Computed values

Formula & Symmetry & Case & Functional & Remark & Specific surface energy [J/m²] \\
\hline
Cs$_{10}$Pb$_{5}$Rb$_{2}$S$_{4}$Sn$_{3}$Ti & P$\bar{1}$, #2 & (11$\bar{1}$)-oriented surface & r2SCAN+rVV10 & perhaps lowered by a distortion & 0.2 \\
MoO2Cl & Cm & (20-1) surface & r2SCAN+rVV10 & - & 0.2 \\
tetragonal BaO$_{3}$Ti & - & (110)-oriented surface & r2SCAN & - & 1.1 \\
As2TeSeS & P21/m & (10-2) surface & r2SCAN+rVV10 & perhaps lowered by a distortion & 0.2 \\
Cr$_{4}$CuS$_{8}$V & P3m1, #156 & (10$\bar{1}$0)-oriented surface & r2SCAN & may be polar & 0.8 \\
SrHfSe3 & Cmcm & (131) surface & r2SCAN+rVV10 & - & 0.7 \\
Co$_{2}$PbPd$_{5}$SSe & I4mm, #107 & (116)-oriented surface & r2SCAN & - & 0.8 \\
AgAl$_{2}$CuO$_{4}$ & P$\bar{6}$m2, #187 & (20$\bar{2}$1)-oriented surface & r2SCAN & may be polar & 1.3 \\